K3AuO (space group Pm-3m) by r²SCAN+rVV10 -> ΔE<sub>f</sub> -0.81 eV/atom
MnFeO3 (space group P1) by r2SCAN meta-GGA -> ΔE<sub>f</sub> -1.86 eV/atom
Ca2(CN2)Te (space group C2/m) by r2SCAN meta-GGA -> ΔE<sub>f</sub> -1.28 eV/atom
Cr2Co3Ge2 (space group R3m) by r2SCAN meta-GGA -> ΔE<sub>f</sub> -0.01 eV/atom
LuMn<sub>2</sub>O<sub>5</sub>(OH) (space group Cm) by r2SCAN meta-GGA -> ΔE<sub>f</sub> -2.37 eV/atom
ordered Cs<sub>0.5</sub>K<sub>0.5</sub>F (space group Fd-3m) by r2SCAN meta-GGA -> ΔE<sub>f</sub> -2.87 eV/atom
CsAu<sub>2</sub>As (space group I4<sub>1</sub>/amd) by r2SCAN meta-GGA -> ΔE<sub>f</sub> -0.39 eV/atom
Rb<sub>3</sub>BO<sub>3</sub> (rubidium orthoborate) (space group P-62m) by rev-vdW-DF2 -> ΔE<sub>f</sub> -1.70 eV/atom
NaEuTiO<sub>4</sub> (space group Cmcm) by r2SCAN meta-GGA -> ΔE<sub>f</sub> -2.96 eV/atom
LiBrO<sub>4</sub> (space group Cmcm) by rev-vdW-DF2 -> ΔE<sub>f</sub> -0.37 eV/atom
Ruddlesden-Popper Ba2ZrO4 (space group I4/mmm) by r2SCAN meta-GGA -> ΔE<sub>f</sub> -3.38 eV/atom
YBO3 (space group P6322) by r2SCAN meta-GGA -> ΔE<sub>f</sub> -3.33 eV/atom
Ba2PbUO6 (space group Fm-3m) by r2SCAN meta-GGA -> ΔE<sub>f</sub> -2.83 eV/atom
Ca<sub>7</sub>FeTe<sub>8</sub> (space group P3m1) by r2SCAN meta-GGA -> ΔE<sub>f</sub> -1.64 eV/atom
LiOH·2H2O (space group P4mm) by r²SCAN+rVV10 -> ΔE<sub>f</sub> -1.20 eV/atom
Rb2Fe4O7 (space group P-31m) by r2SCAN meta-GGA -> ΔE<sub>f</sub> -1.72 eV/atom
Fe<sub>3</sub>VO<sub>6</sub> (space group C2) by r²SCAN+U -> ΔE<sub>f</sub> -1.87 eV/atom
PoSe2 (space group C2/m) by r²SCAN+D4 -> ΔE<sub>f</sub> -0.07 eV/atom
SrMn<sub>2</sub>N<sub>2</sub> (space group P-3m1) by r²SCAN+rVV10 -> ΔE<sub>f</sub> -0.70 eV/atom
Ni<sub>5</sub>Pd<sub>3</sub> (space group P4/mmm) by r2SCAN meta-GGA -> ΔE<sub>f</sub> 0.05 eV/atom
D011 nickel trialuminide by DFT (PBE) -> ΔE<sub>f</sub> -0.41 eV/atom; vs measured: formation enthalpy -36 kcal/mol, or -0.39 eV/atom (orthorhombic, 298 K)
Rb<sub>2</sub>ReI<sub>6</sub> (space group Fm-3m) by r²SCAN+rVV10 -> ΔE<sub>f</sub> -0.83 eV/atom
GdNiCu<sub>2</sub> (space group R-3m) by DFT (PBE) -> ΔE<sub>f</sub> -0.24 eV/atom
Ta<sub>3</sub>V<sub>2</sub>OsIr<sub>2</sub> (space group Pmm2) by r2SCAN meta-GGA -> ΔE<sub>f</sub> -0.46 eV/atom